First-principles data

Crystal; Space group; Case; Functional; Remark; Result
wurtzite AlN; -; Si interstitial defect; r²SCAN; the guest may have taken a host atom's site; Si–N nearest-neighbour bond length for charge +4 1.69 Å
bare (111) face of copper; -; reaction Mo(MeCp)(CO)2(NO) → Mo(MeCp)(CO)2* + NO* (Mo(MeCp)(CO)2(NO) = dicarbonyl(methylcyclopentadienyl)(nitrosyl)molybdenum), 0.88 nm² surface unit cell; RPBE//r2SCAN+rVV10; "not checked against measurements; a structure isn't fully relaxed"; reaction energy from the separated reactants to the adsorbed products 1.39 eV
gas-phase reaction CH2CHI → C2H2 + HI; -; -; transition-state theory on ωB97M-V//PBE0-D3(BJ) with Lindemann falloff; "this method missed its lab check on main-group rates; spin-contaminated"; log10 of the pressure-dependent rate constant in s⁻¹ at 300 °C and 100 Pa of N2 -10.4
individual Zr atom on free-standing graphene with a pore-6 defect (six atoms of one ring removed) and 6 N substitutionals on the rim sites; -; -; rev-vdW-DF2 on r2SCAN+rVV10 geometries; the same calculation in r2SCAN+rVV10 missed its lab check; "depth of the deepest binding site below the free-atom energy (positive if bound) 8.45 eV; energy relative to an adatom on the pristine sheet at its deepest site -6.30 eV"
gaseous SiH2F2; -; name: difluorosilane; ωB97M-V//ωB97X-D3(BJ); "not checked against measurements; the ion is at best metastable"; vertical detachment energy of the anion 1.46 eV
HfZrO4; Pc; interstitial N, polar orthorhombic phase, Hf and Zr in alternate (001) planes, charge -2, spin 1/2, about C1 symmetry, nucleus: Zr with 7 O at 2.08 to 2.49 Å and 1 N at 2.27 Å, 2.27 Å from the atom with the most spin; PBEsol on HSE06 geometries; this charge is never the stable one; "e²qQ/h (⁹¹Zr) -30.5 MHz; integrated spin magnetization in the atom's Voronoi volume 0.004 electrons"
loss of one H atom from adsorbed NHN to the Ir(111) surface, leaving N2* and H*; -; -; rev-vdW-DF2; "this method missed its lab check; the saddle is mainly another motion than the bond's breaking"; forward activation barrier from the adsorbed reactant 0.66 eV
amorphous Si3N4 with 4.3 NH2 and 4.3 NH per 100 Å² of surface; -; "tetrakis(tert-butoxo)hafnium adsorbed on a full inhibitor layer of acetic acid (bound by AcOH + NH2* → C2H3O2* + NH3; 4.3 per nm²), less one molecule per cell,, 1.16 nm² surface unit cell"; transition-state theory on r2SCAN+rVV10; "not checked against measurements; crowded by its periodic images; one patch of a glass that a learned potential made; the slab has a lower form; with estimated vibrations"; "Arrhenius activation energy Ea,des for desorption of the intact molecule, T = 250 °C 1.24 eV; log10(A_des / s⁻¹) for molecular desorption at 250 °C 24.6; log10 of the molecular desorption rate constant in s⁻¹ at 150 °C 9.8; log10 of the molecular desorption rate constant in s⁻¹ at 250 °C 12.6"
amorphous Y2Si2O7; -; reaction Y-O + H2O → Y-OH + H-O of one molecule with one Y-O bond, at one 2.32 Å bond picked for a low transition state, with the attacked Y bonded to 8 O, and the leaving O to 1 Si and 2 Y at angles of 100° and 163° to the bond; r2SCAN on r2SCAN+rVV10 geometries; "barely checked against measurements; a learned potential made the glass; other bonds change too; probably about 0.2 eV too low, to judge by coupled cluster on molecules; the search is unsure in glasses with a metal; the attacked bond doesn't fully break"; "saddle-point energy (isolated molecule + pristine glass taken as zero) -0.88 eV; reaction barrier measured from the molecule's most stable state beside the bond 0.60 eV"
interstitial hydrogen at the (113)[1-10] Σ11 symmetric tilt grain boundary of fluorite NiSi2; -; energetically preferred site, 0.72 nm² of boundary area per solute atom; r²SCAN; -; "shortest H–Si interatomic distance involving the solute 1.51 Å; Bader partial charge of the H impurity atom -0.65 e; site volume of the H solute from Voronoi tessellation 11.8 Å³"
Si dangling bond with two C back-bonds and one N back-bond near the nitridated SiO2/4H-SiC(11-20) interface; -; 0.6 Å into the 4H-SiC from interface 1, total charge 0, reaction: Si-H → bare Si + H in a nearby bond; HSE06 + transition-state theory with a kT/h prefactor; "one path at one site in one model; the bonds that change differ from those named; this method missed its lab check"; "log10(k_forward [s⁻¹]), ZPE included, at 125 °C -27.5; log10(k_forward [s⁻¹]), ZPE included, at 400 °C -10.8; log10 of the reverse-reaction rate per second with zero-point vibrational energy correction, 125 °C 6.4; log10 of the reverse-reaction rate per second with zero-point vibrational energy correction, 400 °C 9.3"
wurtzite-type AlN with gallium substituted on 16.7% and yttrium on 16.7% of the cation sites; -; no applied stress, one SQS realization with cell contents Al32Ga8Y8N48; LDA; -; vL along c at constant D 8.59 km s⁻¹